| Compound | Space group | System | Functional | Remark | Result |
|---|---|---|---|---|---|
| ScMoC<sub>2</sub> | - | slab model of the (11-20) surface, slab thickness of about 8 Å, indexed in the ordered cell, Sc atoms nearest the surface replaced with Y | PBEsol | - | net magnetic moment μ 0.1 Bohr magnetons per atom |
| cubic Ca<sub>2</sub>NH (calcium nitride hydride) | Fd-3m | neutral interstitial H (H<sub>i</sub>), periodic cell with 32 atoms | LDA | - | net spin magnetization integrated over the cell 0.994 μ_B; largest local magnetic moment (spin contribution) 0.103 μ_B |
| tetragonal Al<sub>2</sub>TeSe<sub>4</sub> | I4/m | (101) facet, 9.7 Å slab | PBEsol | - | electron affinity χ 4.2 eV |
| rhombohedral MgHfAs<sub>2</sub> | R3m | (11-20) facet, 3.8 Å slab | r²SCAN | - | average nearest-neighbor distance ⟨d<sub>NN</sub>⟩ 2.567 Å; film thickness measured between the outermost atomic centers 2.567 Å; shortest nearest-neighbor distance 2.561 Å |
| Y3InN2 | P63/mmc | neutral Y-on-In antisite, 36-atom cell, from the pure elements | LDA | doubtful: it includes the strain energy of another functional's geometry | E<sub>f</sub> 1.3 eV |
| orthorhombic Pd<sub>4</sub>Cu | Fmmm | - | EAM (force field) | - | c<sub>44</sub> 73.22 GPa; Hill-averaged Poisson ratio 0.376; longitudinal wave velocity of the polycrystalline aggregate 4.600 km/s; polycrystalline transverse sound velocity 2.054 km/s; Θ<sub>D</sub> (elastic) 284.6 K |
| tetragonal TiCuAl<sub>4</sub> | I4/mmm | - | MACE-MPA-0 (machine-learned potential) | - | formation enthalpy -0.1 eV atom⁻¹ |
| orthorhombic Rb<sub>5</sub>Au<sub>3</sub>O<sub>2</sub> | Pbam | - | HSE06 | - | computed VBM–CBM gap 1.8 eV |